First-principles data

ScMg2 (space group P4/nmm); r²SCAN; enthalpy of formation -0.03 eV atom⁻¹
MgCd5As2Cl6 (space group P-3m1, No. 164); HSE; calculated minimum vertical gap between the valence and conduction bands 2.82 eV
CaInAlTe4 (space group P4/nbm, No. 125); r2SCAN+rVV10; average volume per atom 33.0 Å3/atom
Pr2FeCoSi6 (space group Amm2, No. 38), (011) surface, without spin polarization; r²SCAN; E_surf 1.33 J/m²
KPt2 (space group P6/mmm, No. 191); GGA-PBE; average volume per atom 27.6 Å3/atom
Mg2Pt2GeSi (space group P2_1/m, No. 11), (100) surface; RPBE; RPBE-calculated hydrogen adsorption energy ΔE_H* 0.14 eV; CH3 adsorption energy (RPBE) 0.74 eV; RPBE adsorption energy of H relative to that of CH3 -0.60 eV
Pr2Co2Si2I (space group P-4m2, No. 115); r²SCAN; crystallographic density D_x 5.98 g/cm3; DOS(E_F) 0.388 per eV per atom
FeSi-type OsSi (space group P213), (210) surface; r²SCAN; E_surf 2.42 J/m²
fluorite-type CuAl2 (space group Fm-3m); r²SCAN; enthalpy of formation -0.21 eV atom⁻¹; vs experimental value: CuAl2 (θ, I4/mcm): formation enthalpy = -40.2 kJ/mol
LuCuGa3 (space group I4mm, No. 107), interstitial H (H_i); r²SCAN; binding energy of a single interstitial H atom -0.70 eV; excess volume of the cell with one added H atom over the pristine cell 3.8 Å^3; change in the cell's net magnetic moment due to a single hydrogen interstitial 0.00 μ_B
surface of HO–Si–NH–Si(O)–OCH3 dimers subjected to a strain of +0.5%; GGA-PBE; destabilization energy from strain and crowding 0.36 eV per dimer; ionization energy (IE) 3.73 eV
CsAu2Ge2 (space group Cmcm, No. 63), (001) surface, same facet, different termination; GGA-PBE; E_surf 0.34 J/m²
KVO3·H2O (space group P2_1/m, No. 11); r²SCAN; calculated energy band gap 3.53 eV
CsInZr2O6 (space group P-1, No. 2); r²SCAN; net magnetic moment μ 0.00 Bohr magnetons per atom
CsCu2S2 (space group I4/mmm, No. 139), (101) surface; GGA-PBE; E_surf 0.24 J/m²
Cs2YbI2Br2 (space group I4/mmm, No. 139), (001) surface; r2SCAN+rVV10; VBM depth below vacuum 2.07 eV
ScZrOs2 (space group Fm-3m, No. 225); r²SCAN; average volume per atom 16.9 Å3/atom
K2ZnBr4 (space group P21/m); HSE; calculated energy band gap 4.88 eV
Br/Si3/H stack (strain +1.5%, 1.6E13 holes/cm²); VASP (PBE, rigid bands); electric-field-induced band gap shift 36 meV; t_CET 1.48 nm
Ho2PtZn (space group Fm-3m, No. 225); r²SCAN; enthalpy of formation -0.89 eV atom⁻¹
NaLiSc2O4 (space group R-3m); r²SCAN; calculated energy band gap 4.55 eV
Pt4Al3Ge (space group R3, No. 146), interstitial H (H_i); r²SCAN; binding energy of a single interstitial H atom -1.14 eV; excess volume of the cell with one added H atom over the pristine cell 6.3 Å^3; change in the cell's net magnetic moment due to a single hydrogen interstitial 0.00 μ_B
ordered LaBr1.5Cl1.5 (space group P-6, No. 174); an estimate of the light of Ce³⁺ (PBEsol ΔSCF and a learned potential's force constants); estimated Stokes shift of the Ce³⁺ emission 0.19 eV; estimated FWHM of each of the two Ce³⁺ emission bands at 300 K 167 meV
PtRhF5 (space group P2/c, No. 13); r²SCAN; enthalpy of formation -1.50 eV atom⁻¹
ThNiBeC (space group P4/nmm); r²SCAN; average volume per atom 14.2 Å3/atom
CuI (Li doping 10^15.1/cm³, Cd doping 10^15/cm³, growth temp. 100°C, anion share 0.85); HSE (33% exact exchange) with PBEsol spin-orbit and vibrational edge shifts; acceptor ionization energy 0.150 eV
Ge-doped GaAs (1×10¹³ cm⁻³) under +0.4% strain; VASP (r2SCAN); binding energy E_b 26.9 meV; r_rms 3.61 nm; freeze-out temp. 35.0 K
RbScO2 (space group R-3m, No. 166); r²SCAN; crystallographic density D_x 4.60 g/cm3; signed distance to the hull of all other phases (positive above) -24 meV/atom; cohesion energy 5.55 eV atom⁻¹
ReOsAl3Si (space group Amm2, No. 38); r²SCAN; enthalpy of formation -0.54 eV atom⁻¹
WSe2 (dopant: Ta, doping density: 10^19.9/cm³, growth: 500 °C at anion share 0.6); VASP (PBEsol with hybrid band edges); log10 of the free hole concentration p in cm⁻³ 18.96; log10 of the solid solubility limit in atoms/cm³ 20.34; solute supersaturation Δμ -0.184 eV
Be4P6N12S (space group I-43m, No. 217), (100) surface; r²SCAN; VBM depth below vacuum 6.50 eV
Rb2Sn2O3 (space group R-3m, No. 166); DD-r2SCANH with spin-orbit coupling; energy by which the lowest direct gap exceeds the band gap with the DD-r2SCANH functional 0.00 eV